Computed values

A (10-10) slab of TaN (tantalum nitride) (thickness ≈ 8 Å, V substituted for the outermost Ta) was studied in DFT-PBEsol, where its mean nearest-neighbor separation equals 2.029 Å, its separation of the outermost nuclei along the surface normal equals 5.219 Å and its first-neighbor distance from a substitutional site to the film's host atoms equals 1.957 Å. Within SevenNet-l3i5 (machine-learned potential), InGaB2N4 in Pm is found to have a highest Gamma-point phonon wavenumber of the calculated cell of 1053 1/cm. Within DFT-PBEsol, ScGaP<sub>2</sub>O<sub>8</sub> in #81 (remark: doubtful) is found to have a m<sub>h</sub>* (harmonic average over directions) of 5.693 m_e. Within DFT-PBE, the orthorhombic perovskite cadmium metastannate(001) surface (slab thickness = 8.3 Å) is found to have a mean nearest-neighbor separation of 2.117 Å, a height difference between the highest and lowest nuclei in the film of 7.392 Å and a min. internuclear distance of 2.001 Å. Within DFT-PBE, Nb2W2Mo in C2/m is found to have a D(E) averaged from about 0.2 eV below to about 0.2 eV above E<sub>F</sub> of 0.511 states/eV per atom. WMoO6 in Pmn21 was studied in r2SCAN0, where its theoretical bandgap energy equals 3.43 eV. Si substituting for In (Si<sub>In</sub>) in ordered Sc<sub>0.75</sub>In<sub>0.25</sub>N in #123 (site fraction 1/4) was studied in DFT-PBEsol, where its energy of substitution equals -1.23 eV. the TaW(010) surface in #67 (slab thickness = 6.9 Å) was studied in DFT-PBEsol, where its electron work function equals 4.92 eV. Within DFT-PBE, beta-zinc diphosphide is found to have a ΔE<sub>f</sub> of -0.26 eV per atom. Experiment gives ZnP2 (phase not stated) a formation enthalpy of -24.3 kcal/mol, or -0.351 eV/atom (298 K). The (010) surface of KCNS in Pbcm (13.1 Å film) was studied in DFT-PBEsol, where its theoretical bandgap energy equals 4.06 eV. Ru2ZnSi in P4/mmm was studied in DFT-PBEsol, where its lattice constant a equals 2.914 Å, its unit-cell parameter c equals 6.016 Å, its D<sub>calc</sub> equals 9.609 g/cm3, its mean nearest-neighbor separation equals 2.519 Å and its min. internuclear distance equals 2.485 Å. Within PBE+D2, a 2D slab of 3R-MoSSe (1L nanosheet) (remark: doubtful) is found to have an ionization potential (IP) of 6.00 eV. the ordered Sn<sub>0.5</sub>Si<sub>0.5</sub>O<sub>2</sub>(110) surface in #20 (slab thickness = 10.5 Å) was studied in DFT-PBE, where its γ<sub>surf</sub> equals 0.50 J m⁻². the CsCl-type AlPd(110) surface (slab thickness = 10.8 Å) was studied in DFT-PBE (remark: doubtful: it includes the strain energy of another functional's geometry), where its γ<sub>surf</sub> equals 1.13 J m⁻². Within DFT (LDA), ZrS in P4/nmm is found to have a lattice constant a of 3.566 Å and a unit-cell parameter c of 5.358 Å. Measurements on it find a = 3.55, c = 6.31 Å (tetragonal). the anti-NiAs-type niobium nitride(10-10) surface (slab thickness = 12.8 Å) was studied in DFT-PBEsol, where its mean nearest-neighbor separation equals 2.159 Å, its height difference between the highest and lowest nuclei in the film equals 11.57 Å and its min. internuclear distance equals 2.117 Å.